Formula	Symmetry	System	Functional	Remark	Result
AlMe2Cl adsorbed on aminated monoclinic HfO2(001), with 3.8 bridging NH2 and 3.8 bridging OH per nm²	-	coverage 0.95 per nm², intact	HSE06-D3//r²SCAN+rVV10	not checked against measurements; the surface is metastable, as it has a lower form	energy of adsorption from one-half of an isolated [(CH3)2AlCl]2 molecule -1.54 eV
reaction Al(N(CH3)2)2(CH3)* → Al(N(CH3)2)(CH3)* + N(CH3)2* on Al-terminated γ-TiAl(110)	-	-	harmonic transition-state theory on optB88-vdW//rev-vdW-DF2	the same calculation in rev-vdW-DF2 missed its lab check on barriers	decadic logarithm of the forward rate coefficient in s⁻¹ at 200 °C 5.3; decadic logarithm of the forward rate coefficient in s⁻¹ at 300 °C 6.7; decadic logarithm of the forward rate coefficient in s⁻¹ at 400 °C 7.7; 300 °C reverse rate constant per site at unit coverages, log10(k/s⁻¹) 6.4; log10 of the reactive sticking probability at 300 °C 0.0
pristine Ru(0001)	-	HfI4 adsorbed on a full inhibitor layer of trimethoxy(propyl)silane (bound by Si(nPr)(OMe)3 → SiC6H15O3* + ½ H2; 1.9 per nm²), 1.57 nm² cell, gas at 10 Pa	transition-state theory on optB88-vdW//r²SCAN+rVV10	not checked against measurements; with estimated vibrations	log10(equilibrium coverage) of the molecularly adsorbed species at 250 °C, as a fraction of sites and with reactions neglected -6.8
pristine Cu(111)	-	reaction HfCp(OMe)3 → Hf(C5H5)(OMe)2* + OMe* (HfCp(OMe)3 = (cyclopentadienyl)trimethoxohafnium), 0.88 nm² cell	RPBE//r²SCAN+rVV10	not checked against measurements	annealed-surface reaction energy, separated reactants to adsorbed products 1.66 eV
HfZrO4 (HZO)	Pc, monoclinic	substitutional fluorine on the oxygen site (F_O), polar orthorhombic phase, Hf and Zr in alternate (001) planes, charge 0, spin 1/2, on the O site with 1 Hf and 2 Zr at a mean 2.11 Å, about C1 symmetry, nucleus: O with 2 Hf at 2.13 to 2.18 Å and 2 Zr at 2.14 to 2.18 Å, 2.18 Å from the atom with the most spin	r²SCAN on HSE06 geometries	in a test radical the isotropic part was over 25% off the all-electron value	¹⁷O isotropic hyperfine coupling constant -6.54 MHz; anisotropic ¹⁷O hyperfine coupling constant b (A∥ = a + 2b) -6.34 MHz
2L BN (parallel, Ab/Bc)	-	under a vertical pressure of 2 GPa, sites lettered from the bottom, anions in capitals	rev-vdW-DF2	not checked against measurements	electrostatic potential of the top vacuum region relative to the bottom one 193.2 mV; interlayer shear mode of rigid layers 43.8 cm⁻¹; rigid-layer breathing mode frequency 112.7 cm⁻¹; mean on-site electrostatic potential of the top layer with respect to that of the bottom layer 187.5 mV
bare Si(001)-2×1	-	gain peak (mostly the symmetric Si-H stretch of SiH3 bonded to Ge) in the infrared difference spectrum (after less before, reacting groups only, field normal to the surface, 20 cm-1 line width) of the step SiH4(g) → SiH3* + H* (at neighbouring atoms of two dimers in one row (bare Ge and bare Ge)), 2.4 nm² cell	r²SCAN+rVV10	not checked against measurements; this method's intensities are noisy on Si and Ge, and weak ones by twofold or more; the product may have lower forms	height-matched single-line IR intensity gained per simulation cell 21 km/mol
amorphous InGaZnO4 of low density (4.75 g/cm³)	-	O atom (bonded to 2 In and 2 Zn; 3.77 Å from the defect) at an O vacancy holding one H (charge +1; as H on metal; the missing O was bonded to 2 In, 1 Ga and 1 Zn; nearest metals Zn at 2.1 Å, Ga at 2.2 Å, In at 2.6 Å, In at 2.7 Å and Ga at 3.3 Å)	r2SCAN	not checked against measurements; a learned potential made the glass; without the cell's charged background, about 0.2 eV higher per unit of positive charge; with the core hole its sign may differ	initial-state oxygen 1s core-electron binding energy minus its mean value in the film without defects 0.21 eV; defect-induced initial-state shift in the O 1s binding energy of the same atom 0.41 eV
α-cristobalite SiO2(101) with 4.9 Si-CH3 per nm²	-	F atom (in ClF, which has no bond to the surface; bonded to Cl) of reacted ClF3 (split into ClF (with no bond to the surface), CH3F (with CH3 from the slab, with no bond to the surface) and F (on Si)), coverage 0.61 per nm²	PBEsol ΔSCF on r²SCAN+rVV10 geometries	its lab check passed, but had no case like this; other products may be lower; less sure, as electrons probably drifted into a level that the hole pulls down	F 1s XPS binding energy referred to the vacuum level of the surface before adsorption and calibrated to a single measured peak 691.97 eV
Ga2RuLi	Fm-3m, cubic	-	RPBE	not checked against measurements	total EPC strength λ 0.705; transport electron-phonon coupling constant λtr 0.739; ω_log 10.4 meV
atomic F adsorbate on Si-terminated t-MoSi2(112) with 16.9 preadsorbed Si/nm²	-	1.24 nm² cell	r²SCAN+rVV10//rev-vdW-DF2	the same calculation in rev-vdW-DF2 missed its lab check on clean surfaces; the surface itself rearranges; the layer rearranges into a lower form than its reference; the layer has a lower arrangement that the search missed	chemisorption or physisorption energy (negative if bound) -5.62 eV; E_ads − E_ads(clean surface), positive if weaker -0.07 eV
Ti2N (dititanium nitride)	P42/mnm, tetragonal	substitutional manganese on the titanium site (Mn_Ti), rich limits set by the pure elements or spontaneous vacancies, ignoring other compounds	RPBE on r²SCAN geometries	not checked against measurements	defect formation energy of dissolved Mn, Ti-rich chemical potentials, bulk Mn reference 1.63 eV; defect formation energy of dissolved Mn, N-rich chemical potentials, bulk Mn reference -0.14 eV
polar orthorhombic Hf0.5Zr0.5O2 (space group 29) with a cation-site Ti fraction of 6.25%	-	(111) film at -2% biaxial strain, one quasi-random Hf15Zr15Ti2O64 cell, uniform polarization reversal with the polar and spacer layers swapping roles	r²SCAN+rVV10	-	average displacement of the anions with respect to the cations 0.602 Å; Z* of an anion averaged over its travel -1.97 e
amorphous phase of In-Ga-Zn-O with 1:3:2 cation stoichiometry	-	O atom (bonded to 2 In and 2 Ga; 3.69 Å from the defect) at interstitial H (charge +1; as a hydroxyl; nearest metals Ga at 2.5 Å, Zn at 2.7 Å, In at 2.8 Å, Ga at 3.4 Å and Ga at 3.4 Å)	LAK on r²SCAN geometries	such values missed their lab check; a learned potential made the glass	NQCC C_Q for ¹⁷O 1.21 MHz
SiH2Cl2 adsorbed on hydroxylated wurtzite ZnO(10-10), with 3.0 terminal OH, 3.0 bridging OH and 3.0 H2O per nm²	-	coverage 0.75 per nm², reacted: split into SiOH3Cl (with OH from the surface, unbound) and Cl (on Zn), 1 Si-Cl bond opened	HSE06-D3//r²SCAN+rVV10	not checked against measurements; other products may be lower	energy of reactive adsorption from the gas phase, negative for exothermic adsorption -1.79 eV
isolated Ar⁰–Sr⁰ atom pair	-	lowest electronic state found, spin-unrestricted	scalar-relativistic r²SCAN	-	twice the total spin projection (2S_z) at 0.25 Å 0.00; twice the total spin projection (2S_z) at 0.3 Å 0.00; twice the total spin projection (2S_z) at 0.35 Å 0.00; twice the total spin projection (2S_z) at 0.4 Å 2; twice the total spin projection (2S_z) at 0.45 Å 0.00; twice the total spin projection (2S_z) at 0.5 Å 0.00